crystal & symmetry & system & theory & remark & result & expt. \\
\hline
Al(N(CH3)2)3 adsorbed on Al/Rh-terminated RhAl(110) & - & - & optB88-vdW//rev-vdW-DF2 & the same calculation in rev-vdW-DF2 missed its lab check & E$_{ad}$ (negative = bound) -2.85 eV; reaction energy to form it from solid aluminum and gaseous CH$_{4}$, NH$_{3}$ and H$_{2}$ 1.78 eV & - \\
bare TiN(100) surface & - & surface Ti atom (bonded to 5 N, and to Cl of the adsorbate; level with the adsorbate-free surface's top heavy atom) beside reacted SiMe3Cl (split into C3H9Si (on N and Ti) and Cl (on Ti)), surface coverage 0.86 nm⁻² & RPBE ΔSCF on r²SCAN+rVV10 geometries & its lab check passed, but had no case like this; other products may be lower & Ti 2p3/2 binding energy shift relative to the substrate peak 0.35 eV & - \\
gaseous NiOBr⁻ & - & triplet, anion of: bromooxonickel & ωB97X-D3(BJ) & - & distance between Ni and O 1.645 Å; distance between Ni and Br 2.313 Å; Br-Ni-O bond angle 180 degrees & - \\
the gas-phase protolysis AlF3 + CH3CH(CH3)OH → Al(CH3CH(CH3)O)F2 + HF & - & - & PW6B95-D3(BJ)//ωB97X-D3(BJ) & - & enthalpy change of the reaction at 298 K 36.8 kJ/mol & - \\
polar orthorhombic (Pca21) ZrO$_{2}$ with Ni on 9.38% of the cation sites and compensating vacancies on 4.69% of the O sites & - & zero stress, single Zr$_{29}$Ni$_{3}$O$_{61}$ SQS, homogeneous polarization switching via the tetragonal phase & r²SCAN+rVV10 & - & average anion displacement during polarization switching, measured against the cations 0.425 Å; path-averaged effective charge of an anion -2.01 e & - \\
atomic argon (one atom) on free-standing perfect graphene & - & activated complex for permeation & r²SCAN+rVV10 & bonds of the sheet break open & out-of-plane distance from the sheet's midplane 0.45 Å; Bader effective charge of Ar 0.17 e; distance from the guest Ar to the nearest C atom in the sheet 1.75 Å; in-plane dilation Δr of the opening, as the mean displacement of the closest atoms away from the guest 0.23 Å; max. atomic displacement (sheet) 2.60 Å; distortion energy of the sheet 14.70 eV & - \\
La in place of Hf at the 180° domain wall on (010) in polar orthorhombic (Pca21) Hf0.5Zr0.5O2 & - & with the tetragonal pattern reversed and the polar layers in register, which is locally Pbca, cations ordered in planes that alternate along c, charge -1, defect at (0, 0, 0) of the non-polar parent's cell, one defect per 53 Å² of wall, wall moving with oxygen crossing the cation plane & r²SCAN on r²SCAN+rVV10 geometries & not checked against measurements; uncorrected for its images' field, which can attract the wall & domain-wall step barrier through the defect, easier direction 0.808 eV; barrier to the wall stepping through the defect in the less favorable direction 0.890 eV; highest overall energy barrier for domain-wall motion past the defect in the easier direction 0.878 eV; maximum cumulative energy rise as the domain wall passes the defect, harder direction 0.958 eV & - \\
methylated a-SiO$_{2}$ (SiOCH model) with 2.8 Si-CH$_{3}$ and 1.4 OH per nm² & - & reaction butanal → C4H8O(CH3)* (in which the surface's Si-C bond parts, with what it took from the surface in brackets), in-plane cell area 1.45 nm² & rev-vdW-DF2//r²SCAN+rVV10 & r2SCAN+rVV10 missed its lab check on barriers; one patch of a glass that a learned potential made; the slab may have a lower form & transition-state energy relative to the adsorbed state 2.66 eV; apparent activation energy relative to the separated reactants 1.86 eV & - \\
surface reaction SiBr$_{2}$(a) → SiBr(a) + Br(a) over TiSi(210) & - & - & non-spin-polarized r²SCAN+rVV10//rev-vdW-DF2 in VASP & the same calculation in rev-vdW-DF2 missed its lab check; these minima needn't be the lowest & forward activation energy from the local minimum immediately preceding the transition state 0.179 eV; intrinsic reverse barrier from the local minimum adjoining the transition state on the product side 0.195 eV & - \\
isolated system of one neutral hydrogen atom and one neutral palladium atom & - & in the lowest electronic state located & scalar-relativistic r²SCAN & - & highest occupied orbital eigenvalue ε$_{H}$ at 0.25 Å -4.86 eV; highest occupied orbital eigenvalue ε$_{H}$ at 0.3 Å -4.88 eV; highest occupied orbital eigenvalue ε$_{H}$ at 0.35 Å -4.91 eV; highest occupied orbital eigenvalue ε$_{H}$ at 0.4 Å -4.93 eV; highest occupied orbital eigenvalue ε$_{H}$ at 0.45 Å -4.95 eV; highest occupied orbital eigenvalue ε$_{H}$ at 0.5 Å -4.96 eV & - \\
anatase TiO2 with 2 Ga for Ti and 2 Cl for O in 8 formula units & - & lowest arrangement found, stress-free, space group P21, the ideal anatase cell's axes a ≤ b & GGA-PBEsol & the same calculation in r2SCAN+rVV10 missed its lab check; the anatase cell is probably only metastable & frequency of the soft mode polarized along a 290 cm⁻¹; ω$_{soft}$ (E ∥ b) 290 cm⁻¹; polar soft-mode frequency ω$_{SM}$ along c 175 cm⁻¹; relative weight of the soft mode in the phonon part of the permittivity (E ∥ a) 0.12; soft-mode fraction of the ionic dielectric tensor component ε$_{ion}$,bb 0.12; soft-mode fraction of the ionic dielectric constant along c 0.13 & - \\
Ge & - & Mn$_\text{i}$ diffusion, path: the lowest for long-range travel, charge +2 & r²SCAN & - & diffusion barrier 0.50 eV & - \\
m-HfO$_{2}$ & - & N-on-O substitution (N$_\text{O}$), Wyckoff position 4e, coordinated by 3 Hf and 1 O at an average distance of 2.19 Å & HSE06 & a further charge may be stable; not checked against measurements & lowest stable charge state q -1 e & - \\
Zn-covered W(110) surface (atomic Zn adlayer) & - & slab cell with a surface area of 1.14 nm² & optB88-vdW//rev-vdW-DF2 & not checked against measurements; lies above a mixture of thinner and denser layers in rev-vdW-DF2 & average E$_{ads}$ at 2.6 adsorbates/nm², negative for exothermic adsorption -1.52 eV; average E$_{ads}$ at 5.3 adsorbates/nm², negative for exothermic adsorption -1.61 eV; average E$_{ads}$ at 7.9 adsorbates/nm², negative for exothermic adsorption -1.66 eV; average E$_{ads}$ at 10.5 adsorbates/nm², negative for exothermic adsorption -1.71 eV; average E$_{ads}$ at 16.7 adsorbates/nm², negative for exothermic adsorption -1.58 eV & - \\
all-amorphous Al$_{2}$O$_{3}$-on-In$_{3}$GaZn$_{2}$O$_{8}$ stack & - & O atom (bonded to 3 Al at 1.74 to 1.79 Å; 2.3 Å from the defect's centre; 5.2 Å into the amorphous Al2O3 from the interface) at an O vacancy (charge 0; 4.2 Å into the amorphous Al2O3 from the interface) in a stack & r²SCAN ΔSCF on HSE06 geometries & atoms' shifts narrowly missed their lab check; one small model of the interface; includes this model's interface dipole & O 1s BE shift (reference: mean peak position inside the amorphous In$_{3}$GaZn$_{2}$O$_{8}$, defect absent) 1.03 eV & - \\
H$_{2}$O on O-precovered Mo(110) (half monolayer, threefold hollows, 2×1 periodicity) & - & coverage 0.89 × 10¹⁴ cm⁻², molecular state & RPA@PBEsol//r²SCAN+rVV10 & not checked against measurements & energy of adsorption, negative when adsorption is favorable -0.59 eV & - \\
gas-phase reaction HCl + Si(NH2)(OSiH3)3 → NH3 + SiCl(OSiH3)3 & - & second reactant: a molecular model of an amino group on oxide; surface modeled: silicon oxynitride & CCSD(T)//ωB97X-D3(BJ) & not checked against measurements & ΔH‡(298 K) relative to separated reactants on the singlet surface 11.2 kJ/mol & - \\
gas-phase oxidative addition of H2O to PtCl2(CO)2 to form PtH(OH)Cl2(CO)2 & - & - & CCSD(T)//ωB97X-D3(BJ) & the same calculation in ωB97M-V missed its lab check on activation energies; its basis overbinds saddles with such heavy atoms, so the barrier is probably too low & ΔH‡(298 K) relative to separated reactants on the singlet surface 261.3 kJ/mol & - \\
the gas-phase oxygen transfer WOF4 + CO → WF4 + CO2 & - & - & CCSD(T)//ωB97X-D3(BJ) & the same calculation in ωB97M-V missed its lab check on transition metals' reaction enthalpies & enthalpy change of the reaction at 298 K 174.6 kJ/mol & - \\
gas-phase reaction SeH(SMe) → SeH + SMe & - & - & PBE0-D3(BJ) & not checked against measurements & ΔH$_{diss}$(298 K) of the bond 233.0 kJ/mol; ΔS$_{rxn}$ at 298 K and 1 bar 135 J/(mol K) & - \\
CoSi$_{2}$ & Fm$\bar{3}$m, #225 & fluorite phase, relaxed tensile test along [111], constant confining pressure of 8 GPa, σ and ε referenced to the hydrostatically compressed crystal & r²SCAN & not checked against measurements; the structure may change to another form before the highest stress; in r2SCAN an instability sets in before the peak & theoretical tensile strength, taken at the first true-stress peak 43.5 GPa; engineering tensile strain at peak stress 32.5 % & - \\
Heusler Cu$_{2}$InTi & Fm$\bar{3}$m, #225 & at the r2SCAN equilibrium geometry & PBEsol + Boltzmann transport with a constant mean free path & not checked against measurements & transverse Lorentz-force magnetoresistance Δρ/ρ (mean over three axes, B × MFP = 100 T nm) 0.18 %; transverse Lorentz-force magnetoresistance Δρ/ρ (mean over three axes, B × MFP = 1000 T nm) 10 %; ordinary (orbital) longitudinal magnetoresistance averaged over three axes at a field–mean-free-path product of 100 T nm 0.26 %; ordinary (orbital) longitudinal magnetoresistance averaged over three axes at a field–mean-free-path product of 1000 T nm 13 % & - \\
CO on I/Ru(0001) at an I precoverage of 4.9 atoms/nm² & - & slab cell with a surface area of 1.02 nm² & RPBE//rev-vdW-DF2 & the same calculation in rev-vdW-DF2 missed its lab check on clean surfaces & E$_{ad}$ (negative = bound) -1.43 eV; shift in adsorption energy vs. the clean surface (positive if weaker) 0.22 eV & - \\
gaseous Rh(acac)3 & - & 10 Pa in 100 Pa of N2, acac: acetylacetonate & unimolecular rate theory on ωB97M-V//PBE0-D3(BJ) & this method missed its lab check on main-group rates & decadic logarithm of the maximum total rate coefficient for single-step unimolecular decomposition in s⁻¹ at 100 °C -16.6; decadic logarithm of the maximum total rate coefficient for single-step unimolecular decomposition in s⁻¹ at 200 °C -8.3; decadic logarithm of the maximum total rate coefficient for single-step unimolecular decomposition in s⁻¹ at 300 °C -3.0; decadic logarithm of the maximum total rate coefficient for single-step unimolecular decomposition in s⁻¹ at 400 °C 0.8; temperature for an upper-limit total one-step unimolecular decomposition rate of 0.01 s⁻¹ 325 °C & - \\
InP & - & C-on-P substitution (C$_\text{P}$), defect charge of -1 & r²SCAN + T-matrix & not checked against measurements; the defect's scattering is probably a little low; a weak resonance can come from the cell's size & frequency of resonant phonon scattering 3.0 THz & - \\
Si$_{2}$Ti (113) & Fddd, #70 & outer planes as cut: Ti/Si/Si/Si at depths of 0.0/0.2/0.8/1.0 Å, axes: 4.8 × 8.3 × 8.5 Å & RPBE//rev-vdW-DF2 & not checked against measurements & work function 3.56 eV & Si2Ti (Fddd): work function 4.1 eV \\
Si–C bond cleavage in the SiC or SiCO cluster model Si(OH)$_{3}$-CH$_{2}$SiH$_{3}$ by F⁻ in aqueous solution & - & 2 added explicit waters, c(etchant) = 1 mol/L, along the associative path & DLPNO-CCSD(T)/CBS//B3LYP-D4 plus ωB97M-V/SMD solvation & this method missed its lab check & ΔG of the reactant complex vs. separated reactants (25 °C) 1.9 kJ/mol; ΔG‡(TS1) vs. separated reactants (Si–F formation, 25 °C) 38.5 kJ/mol; Gibbs free energy change for forming the intermediate adduct from the separated reactants at 25 °C 26.3 kJ/mol; free energy of the second transition state (Si–C bond breaking and hydrogen transfer) relative to the isolated reactants at 25 °C 115.1 kJ/mol; ΔG$_{PC}$ relative to isolated reactants (T = 25 °C) -62.9 kJ/mol & - \\
Ge-doped monoclinic ZrO$_{2}$ (P21/c) with 6.25% of cation sites substituted & - & zero stress, one Zr$_{30}$Ge$_{2}$O$_{64}$ special quasirandom structure (SQS) & r²SCAN+rVV10 & - & effective coordination number of Ge 5.5; mean bond length around Ge 1.921 Å; effective coordination number of Zr 6.5; mean bond length around Zr 2.132 Å; effective coordination number of O 3.3; mean bond length around O 2.117 Å & - \\
Ge-Si bond oxidation by H$_{2}$O$_{2}$(aq) (SiGe under native oxide, cluster model Ge(OSiH$_{3}$)$_{3}$-SiH$_{3}$) & - & stepwise oxidation mechanism, 3 additional explicit waters, etchant concentration 1 mol/L & LC-ωPBE-D3(BJ)/SMD//B3LYP-D4 & this method missed its lab check & ΔG of the reactant complex vs. separated reactants (25 °C) 28.1 kJ/mol; Gibbs free energy of the first intermediate (bond intact) relative to the separated reactants at 25 °C 73.1 kJ/mol; Gibbs free energy of TS2 (Ge–Si bond cleavage) relative to the separated reactants at 25 °C 94.9 kJ/mol; ΔG(INT2) vs. separated reactants (bond broken, site left vacant, 25 °C) 35.3 kJ/mol; Gibbs energy of the third transition state relative to the separated reactants (Ge-O forms, O-O breaks and H transfer, 25 °C) 98.6 kJ/mol; ΔG$_{PC}$ relative to isolated reactants (T = 25 °C) -410.8 kJ/mol & - \\
α-Al2O3 & R-3c & Si on Al's site next to a vacancy of Al, in its lowest form at each charge & r²SCAN & the supercell may bias an open shell's anisotropy; not checked against measurements & dE_f/dε_∥ ((001) biaxial strain, tension positive, charge state -1, E$_{F}$ = E$_{VBM}$) 36 meV/%; dE_f/dε for uniaxial stress ∥ [100] (ε > 0 in tension, q = -1, E$_{F}$ = E$_{VBM}$, min. over orientations) 4 meV/%; upper limit over orientations of the formation energy vs. tensile strain slope, uniaxial stress along [100], charge -1, Fermi energy at the valence band edge 25 meV/% & - \\
baddeleyite (O$_{2}$Zr) & - & C-vacancy pair (C$_\text{O}$–V$_\text{O}$), charge +1, spin 1/2, on the O site with 4 Zr at a mean 2.21 Å and the O site with 3 Zr at a mean 2.09 Å, about C1 symmetry, nucleus: O with 4 Zr at 2.16 to 2.27 Å, 2.62 Å from the atom with the most spin & r²SCAN on HSE06 geometries & this charge is never the stable one; in a test radical the isotropic part was over 25% off the all-electron value & isotropic ¹⁷O hyperfine constant A$_{iso}$ -25.5 MHz; axial component of the ¹⁷O hyperfine tensor, (A∥ − A$_{iso}$)/2 -9.26 MHz & - \\
a vacancy of Te beside a vacancy of Te in the same plane in free-standing monolayer 2H-WTe2 & - & - & rev-vdW-DF2 & such values missed their lab check & ε(1−/2−) − E$_{v}$ 1.20 eV; E$_{c}$ − ε(1−/2−) -0.11 eV; (-1/-2) charge transition level relative to the vacuum level -3.69 eV & - \\